{"formula": "m-ZrO2", "case": "complex of a chlorine-for-oxygen substitution and a carbon-for-oxygen substitution, charge -2, spin 1/2, on the O site with 4 Zr at a mean 2.21 Å and the O site with 3 Zr at a mean 2.09 Å, about C1 symmetry, nucleus: Cl with 3 Zr at 2.41 to 2.64 Å, 2 O at 2.63 to 2.69 Å and 1 C at 2.72 Å, part of the defect, 2.41 Å from the atom with the most spin", "xc": "DD-PBE0 on HSE06 geometries", "remark": "the isotropic part lacks core polarization", "isotropic ³⁵Cl hyperfine coupling a [MHz]": -2.72, "axial ³⁵Cl hyperfine coupling b (A∥ = a + 2b) [MHz]": -0.40}
{"formula": "4H-SiC", "case": "complex of a magnesium-for-silicon substitution and a chlorine-for-carbon substitution, 4H polytype, charge 0, spin 1/2, on the hexagonal site of C and the quasi-cubic site of Si, about C1 symmetry, nucleus: Cl with 3 Si at 2.21 to 2.47 Å and 1 Mg at 2.32 Å, part of the defect, 2.47 Å from the atom with the most spin", "xc": "HSE06", "remark": "the isotropic part lacks core polarization; in a test radical the isotropic part was over 25% off the all-electron value", "isotropic ³⁵Cl hyperfine coupling a [MHz]": 50.8, "axial ³⁵Cl hyperfine coupling b (A∥ = a + 2b) [MHz]": 1.60}
{"formula": "cubic Y2O3", "sg": "No. 206", "case": "chlorine-for-oxygen substitution, charge -1, spin 1, about C1 symmetry, nucleus: Cl with 4 Y at 2.54 to 2.75 Å and 2 O at 2.90 Å, part of the defect, 2.66 Å from the atom with the most spin", "xc": "PBEsol on HSE06 geometries", "remark": "the isotropic part lacks core polarization; in a test radical the isotropic part was over 25% off the all-electron value", "isotropic ³⁵Cl hyperfine coupling a [MHz]": 7.93, "axial ³⁵Cl hyperfine coupling b (A∥ = a + 2b) [MHz]": 0.41}
{"formula": "α-Al2O3", "sg": "No. 167", "case": "complex of a hafnium-for-aluminum substitution and a chlorine-for-oxygen substitution, charge +1, spin 1/2, about C1 symmetry, nucleus: Cl with 3 Al at 2.13 to 2.27 Å and 1 Hf at 2.37 Å, part of the defect, 2.37 Å from the atom with the most spin", "xc": "r2SCAN on HSE06 geometries", "remark": "the isotropic part lacks core polarization; in a test radical the isotropic part was over 25% off the all-electron value", "isotropic ³⁵Cl hyperfine coupling a [MHz]": 1.40, "axial ³⁵Cl hyperfine coupling b (A∥ = a + 2b) [MHz]": 1.15}